Calculated properties

[r2SCAN+SOC] WSn3S7Se, sheet (remark: doubtful): work function = 5.8 eV
[HSE] NiO, sheet (remark: doubtful: this k-mesh is coarse for a metal): work function = 5.2 eV
[rSCAN] FeRhO₄, two-dimensional (2D) nanosheet: work function = 7.3 eV
[r²SCAN] Nb2MoReSeS7, sheet, +1.5% biaxial strain in its plane (remark: doubtful): work function = 5.6 eV
[GGA-PBEsol] HfSnS2Se2, sheet (remark: doubtful): work function = 6.1 eV
[GGA-PBE] TaSe2, sheet: work function = 4.7 eV
[GGA-PBEsol] Sn4S4Te3Se, sheet: work function = 4.8 eV
[r2SCAN+rVV10] Re₂S₃Se, two-dimensional (2D) nanosheet, in the W₂S₃Se lattice (remark: doubtful: the cells may differ in a second way, such as a distortion that only some of them made, so their differences needn't come from the stated change): work function = 4.8 eV
[r²SCAN] NbSSe, sheet, -0.75% biaxial strain in its plane (remark: doubtful): work function = 5.8 eV
[GGA-PBE] copper monotelluride, two-dimensional (2D) nanosheet: work function = 4.5 eV
[HSE] cupric oxide, two-dimensional (2D) nanosheet (remark: doubtful: this k-mesh is coarse for a metal): work function = 4.8 eV
[WC] SnNiBr₄, two-dimensional (2D) nanosheet, in the CoNiBr₄ lattice: work function = 5.2 eV
[LDA] GaSbSe₃, two-dimensional (2D) nanosheet, isotropic in-plane strain of +3%: work function = 4.6 eV
[revPBE] TaWTe₄, two-dimensional (2D) nanosheet, isotropic in-plane strain of +1%: work function = 4.6 eV
[LDA] VS2, sheet, +1.6% biaxial strain in its plane: work function = 5.7 eV
[GGA-PBEsol] chromium antimony trisulfide, two-dimensional (2D) nanosheet (remark: doubtful): work function = 5.1 eV